{"compound": "ZnGa2GeN4", "space_group": "I-42m", "method": "DFT-r2SCAN", "formation energy [eV per atom]": -0.47}
{"compound": "Ba3InN", "space_group": "C2/m", "method": "DFT-r2SCAN", "bulk modulus [GPa]": 20}
{"compound": "trigonal CoPtAsO₆", "space_group": "P-31c", "method": "r2SCAN+U", "volume [Å³ per atom]": 10.3}
{"compound": "cubic ordered Sr₀.₇₅Ca₀.₂₅O", "space_group": "Pm-3m", "method": "r2SCAN+rVV10", "density [g/cm³]": 4.69, "energy above competing phases [meV/atom]": 38, "cohesive energy [eV/atom]": 5.49}
{"compound": "tetragonal Ti₆C₂N", "space_group": "P4₂/mnm", "method": "DFT-r2SCAN", "phonon-limited resistivity at 300 K along the best direction [μΩ cm]": 21.30}
{"compound": "rhombohedral GaAsF₆", "space_group": "R-3", "method": "r2SCAN+rVV10", "density [g/cm³]": 4.02, "energy above competing phases [meV/atom]": 405, "cohesive energy [eV/atom]": 3.60}
{"compound": "tetragonal Ba₃RuO₇", "space_group": "P4/mbm", "method": "DFT-r2SCAN", "volume [Å³ per atom]": 15.6}
{"compound": "orthorhombic CuHg₂AlTe₄", "space_group": "Pmn2₁", "method": "Boltzmann equation in r2SCAN+rVV10", "share of the lattice thermal conductivity that is tunnelling between modes in r2SCAN with dispersion forces at 300 K [%]": 7.90, "ratio of the best direction's lattice thermal conductivity to the worst's at 300 K by the Boltzmann equation in r2SCAN": 1.66, "lattice thermal conductivity in its worst direction at 300 K by the Boltzmann equation in r2SCAN [W/(m K)]": 0.83, "mean width of the phonons, as a share of their frequency, in r2SCAN with dispersion forces at 300 K [%]": 4.4, "mean lattice thermal conductivity at 300 K by the Boltzmann equation in r2SCAN [W/(m K)]": 1.07}